Calculated properties

At the HSE06 hybrid DFT level, the complex formed by sulfur at the oxygen position and a hafnium-site vacancy in m-hafnia (remark: the host may rearrange around S_O–v_Hf(+4); S_O–v_Hf can rearrange into a lower defect) shows a metastable transition level above valence band (+4/+3) of 3.99 eV and a metastable transition level below conduction band (+4/+3) of 1.70 eV. According to HSE06 hybrid DFT, the complex formed by calcium at the zirconium position and scandium at the zirconium position in monoclinic zirconium dioxide has a metastable transition level above valence band (-2/-3) of 1.31 eV and a metastable transition level below conduction band (-2/-3) of 3.90 eV. At the r2SCAN meta-GGA level, Ga on Hf's site next to Ga on Hf's site in HfZrO4 (Pc) (an ordered alloy) (remark: the host may rearrange around Ga_Hf–Ga_Hf(0)) shows a metastable transition level above valence band (0/-1) of 1.02 eV.